Calculated properties

- trigonal GeO2(10-10)/YScO3(110) interface: r2SCAN+rVV10 shortest interatomic distance across the interface 1.78 angstrom
- WO3(001) with a TiO2(112) (I41/amd) overlayer: r2SCAN+rVV10 with HSE06 band edges valence band discontinuity ΔE_v (positive if higher in TiO2) 0.229 eV, conduction band discontinuity ΔE_c (positive if higher in TiO2) 2.16 eV
- HfTi2Ta3 intermetallic in P3m1: r²SCAN shear modulus G 35 GPa, Young's modulus 95 GPa
- AgGaSe2(103) with a Rb2Te(111) overlayer: r2SCAN+rVV10 with HSE06 band edges valence band discontinuity ΔE_v (positive if higher in Rb2Te) 0.723 eV, conduction band discontinuity ΔE_c (positive if higher in Rb2Te) 1.85 eV
- MoSe2 on HfSeS: r2SCAN+rVV10 binding energy E_b 15.4 meV Å⁻², interlayer separation 3.43 angstrom, interface dipole Δ -0.0327 eV
- In0.5625Al0.0625Ga0.375As/In0.5625Al0.4375As heterojunction grown on InP(001): HSE06 with spin–orbit coupling conduction band discontinuity ΔE_c (positive if higher in In0.5625Al0.4375As) 0.408 eV, valence band discontinuity ΔE_v (positive if higher in In0.5625Al0.0625Ga0.375As) 0.193 eV, theoretical bandgap of In0.5625Al0.0625Ga0.375As 0.691 eV, theoretical bandgap of In0.5625Al0.4375As 1.29 eV
- CrN(100) with an InGaAs2(001) [zincblende (100)] overlayer: r2SCAN+rVV10 with HSE06 band edges valence band discontinuity ΔE_v (positive if higher in InGaAs2) 0.681 eV, conduction band discontinuity ΔE_c (positive if higher in InGaAs2) -0.378 eV
- Si2N2O(110) with a cubic ZnS(110) overlayer: r2SCAN+rVV10 with HSE06 band edges valence band discontinuity ΔE_v (positive if higher in ZnS) 0.264 eV, conduction band discontinuity ΔE_c (positive if higher in ZnS) -2.98 eV
- PrOCl(001) with a SrMg2Bi2(0001) overlayer: r2SCAN+rVV10 with HSE06 band edges (remark: 4f levels left out) valence band discontinuity ΔE_v (positive if higher in SrMg2Bi2) 4.94 eV, conduction band discontinuity ΔE_c (positive if higher in SrMg2Bi2) -0.392 eV
- TmTl(100)/BaZrO3(100) interface: r2SCAN+rVV10 shortest interatomic distance across the interface 2.26 angstrom, interface dipole Δ 1.40 eV
- Na3AgO2(001) with a KF(100) overlayer: r2SCAN+rVV10 with HSE06 band edges valence band discontinuity ΔE_v (positive if higher in KF) -5.08 eV, conduction band discontinuity ΔE_c (positive if higher in KF) 1.02 eV
- Ti(10-10)/SnO2(101) interface: r2SCAN+rVV10 (remark: this method failed a lab check: work of separation) interface separation energy 6.44 J m-2